| crystal | space group | case | functional | remark | result |
|---|---|---|---|---|---|
| TiN/o-ZrO₂/TiN stack in short circuit ((001)-oriented Pca2_1 film, Ti-terminated (111) electrodes) | - | 8 cation planes thick, rock-salt TiN strained to fit the film, abrupt single-domain model, polarization counted from cubic fluorite, with 1/2 O removed and 1/2 F added for each outermost cation at its top interface, polarized toward the top interface | LDA on r²SCAN+rVV10 geometries | the same calculation in HSE06 missed its lab check | electron SBH at the interface on the tail side of the polarization vector 0.71 eV; Φn (P pointing toward the interface) 0.57 eV; EF − EV at the interface that the polarisation points away from 3.12 eV; hole Schottky barrier height with polarization pointing toward the interface 3.26 eV |
| dissociation of adsorbed AlH(CH₃)₂ into Al(CH₃)₂* and H* on Al-terminated Ni₂Al₃(101̄1) | - | - | r²SCAN+rVV10//rev-vdW-DF2 | this method puts whole depositions too far uphill | ΔrE for separately adsorbed species -0.09 eV |
| zinc-blende BN | - | C replacing N next to C replacing N, charge +1, spin 1/2, about C2v symmetry, nucleus: B with 4 N at 1.54 to 1.56 Å, 3.83 Å from the atom with the most spin, mean of 2 alike | HSE06 hybrid DFT | in a test radical the isotropic part was over 25% off the all-electron value | boron-11 hyperfine tensor eigenvalue closest to zero -0.10 MHz; principal ¹¹B hyperfine coupling constant with the second-largest absolute value -0.29 MHz; largest-magnitude principal value of the ¹¹B hyperfine tensor 6.05 MHz; core-polarization contribution to the ¹¹B isotropic hyperfine coupling constant -1.65 MHz |
| rutile TiO₂ | P4₂/mnm | Ga replacing Ti, spin state with total moment 2 μB for defect charge +1 and 1 μB for defect charge 0 | DD-r²SCAN | depends on the cell's size; the host also self-traps holes; from an extrapolated curve; such barriers missed their lab check, and real ones can be far lower | ΔEb for hole capture, q = 0 (classical, from potential energy curves along the configuration coordinate) 0.15 eV; Marcus hole-capture barrier, q = 0 0.15 eV |
| (1̄11)-oriented monoclinic HfO₂ after surface hydroxylation (2.3 × 10¹⁴ terminal and 2.3 × 10¹⁴ bridging OH groups/cm²) | - | Cl atom (bonded to Ta; Cl-Ta 2.33 Å) of intact adsorbed TaCl5, coverage 0.76 × 10¹⁴ cm⁻² | r²SCAN ΔSCF on r²SCAN+rVV10 geometries | not checked against measurements; a bond of the surface opens | ΔBE Cl 2p3/2 vs. gaseous TaCl₅ reference averaged over 5 Cl atoms bonded to Ta -2.34 eV; initial-state Cl 2p3/2 core-level shift vs. Cl bonded to Ta in gas-phase TaCl₅, averaged over 5 such atoms -1.31 eV; ΔBE_final(Cl 2p3/2) vs. Cl bonded to Ta in gas-phase TaCl₅, averaged over 5 atoms of this kind -1.03 eV |
| clean Ru(0001) | - | surface Ru atom (bonded to H and 9 Ru; level with the adsorbate-free surface's top heavy atom) beside intact adsorbed SiH2(NHtBu)2, coverage 0.63 × 10¹⁴ cm⁻² | r²SCAN ΔSCF on r²SCAN+rVV10 geometries | its lab check passed, but had no case like this; at best metastable, as a reacted form is lower | binding energy of the Ru 3d5/2 photoemission line (zero at the Fermi level, calibrated using one measured line) 279.66 eV; Ru 3d5/2 core-level shift with respect to the substrate line -0.33 eV; Ru 3d5/2 BE shift from the substrate line (initial-state part only) -0.27 eV; final-state term of ΔEB(Ru 3d5/2) relative to the substrate peak -0.06 eV |
| SiHCl₃ adsorbed on the hydroxylated bixbyite In₂O₃ (111) surface (3.4 bridging OH nm⁻²) | - | coverage 0.56 per nm², reacted: split into SiCl3 (on O) and H (on O), 1 Si-H bond opened | r²SCAN+rVV10 | not checked against measurements; electrons probably enter the slab's conduction band, so it's sensitive to the cell and method; other products may be lower | energy of reactive adsorption from the gas phase, negative for exothermic adsorption -1.45 eV |
| monoclinic ZrO₂ | - | native O interstitial next to Nb replacing Zr, charge 0, spin 1/2, about C1 symmetry, nucleus: O with 1 O at 2.03 Å and 3 Zr at 2.10 to 2.21 Å, 2.03 Å from the atom with the most spin | r²SCAN on HSE06 geometries | this charge is never the stable one | e²qQ/h for ¹⁷O -4.23 MHz; spin-up minus spin-down electron count in the atom's Voronoi cell 0.397 electrons |
| YAl₃N₄ | Cm | Pd replacing Y, chemically ordered alloy | G0W0 from r²SCAN + r²SCAN relaxation energies | less sure for a partly filled d or f shell; the host's gap may be too narrow; not converged with the cell's size; not checked against measurements | charge-state transition level (1+/2+) referenced to the VBM 0.54 eV |
| amorphous Ga-Zn oxide (Ga:Zn = 2:1) | - | O atom (bonded to 3 Ga; 2.95 Å from the defect) at interstitial H (charge -1; as H on metal; nearest metals Ga at 1.5 Å, Zn at 2.4 Å, Ga at 2.5 Å, Ga at 2.9 Å and Ga at 3.3 Å) | r2SCAN meta-GGA | not checked against measurements; a learned potential made the glass; usually not the lowest form at this charge; without the cell's charged background, about 0.2 eV higher per unit of positive charge; with the core hole its sign may differ | initial-state contribution to the O 1s binding energy shift from the average over O atoms in the defect-free film -0.18 eV; O 1s binding energy shift in the initial-state approximation, relative to the same atom without the defect -0.05 eV |
| Si–O bond cleavage in Si(OSiH₃)F₂-OSiH₃ (a cluster model of SiO₂) by H₃PO₄ in aqueous solution | - | associative path, 1 extra explicit water, 1 M etchant | LC-ωPBE-D3(BJ)/SMD//B3LYP-D4 | this method missed its lab check | ΔGRC relative to isolated reactants (T = 25 °C) 28.5 kJ/mol; Gibbs free energy of the first transition state (Si-O bond formation) relative to the separated reactants at 25 °C 38.4 kJ/mol; G(adduct intermediate) − G(separated reactants) at 25 °C 32.4 kJ/mol; Gibbs energy of the Si–O cleavage/H-transfer transition state TS2 at 25 °C relative to the reactants at infinite separation 49.1 kJ/mol; ΔG of the product complex vs. separated reactants (25 °C) 35.5 kJ/mol |
| Os | P6₃/mmc | tensile loading in the [21̄1̄0] direction, uniaxial stress state | r2SCAN meta-GGA | not checked against measurements | nominal tensile strain at the stress maximum 12.5 % |